With HSE06, we obtain for the (100) surface plane of orthorhombic AlAsGaSb (Pmm2) (slab thickness = 18.8 Å) an avg. NN distance r_NN of 2.526 Å, a film thickness measured between the outermost atomic centers of 17.53 Å and a minimum interatomic distance of 2.434 Å.

With PBEsol, we obtain for the (100) surface plane of orthorhombic CoGeSm (Pnma) (slab thickness = 10.9 Å) an avg. NN distance r_NN of 2.471 Å, a film thickness measured between the outermost atomic centers of 10.04 Å and a minimum interatomic distance of 2.271 Å.

Calculations on a slab model of the (100) surface of Mo4Zr (roughly 7 Å in thickness, a {210} face of the cubic parent, outermost molybdenum substituted with tungsten) with PBEsol yield an avg. NN distance r_NN of 2.620 Å, a z_max − z_min of the atomic positions of 5.716 Å and a nearest-neighbour distance from a substitution site to the rest of the slab of 2.534 Å.

Calculations on the (0001) surface plane of rhombohedral Te4W3 (R-3) (slab thickness = 7.8 Å) with r2SCAN yield an avg. NN distance r_NN of 2.670 Å, a film thickness measured between the outermost atomic centers of 6.795 Å and a minimum interatomic distance of 2.555 Å.

Calculations on a slab model of the (001) surface of HfO8Ti2V (thickness ≈ 10 Å, indices referred to the ordered cell, S substituted for the outermost O) with PBEsol yield an avg. NN distance r_NN of 1.957 Å, a z_max − z_min of the atomic positions of 10.37 Å and a nearest-neighbour distance from a substitution site to the rest of the slab of 2.369 Å.

Calculations on the (110) surface plane of tetragonal Au3InSb2 (I4/mmm) (slab thickness = 8.4 Å) with r2SCAN yield an avg. NN distance r_NN of 2.768 Å, a film thickness measured between the outermost atomic centers of 5.705 Å and a minimum interatomic distance of 2.711 Å.

Calculations on the (101) surface plane of tetragonal Cr4Ga (I4/m) (slab thickness = 7.9 Å) with r2SCAN yield an avg. NN distance r_NN of 2.304 Å, a film thickness measured between the outermost atomic centers of 6.921 Å and a minimum interatomic distance of 2.189 Å.

With HSE06, we obtain for the (100) surface plane of monoclinic As3In5P2 (C2) (slab thickness = 19.0 Å) an avg. NN distance r_NN of 2.577 Å, a film thickness measured between the outermost atomic centers of 17.93 Å and a minimum interatomic distance of 2.390 Å.